{"formula": "Pd2ZrGa", "sg": "Fm-3m", "xc": "the RPA on two polymorphs (on r2SCAN's orbitals)", "energy above the other structure by the RPA [meV per atom]": 14}
{"formula": "cubic SrVO3", "sg": "Pm-3m", "case": "(211) surface", "xc": "r2SCAN", "surface energy [J/m2]": 1.0}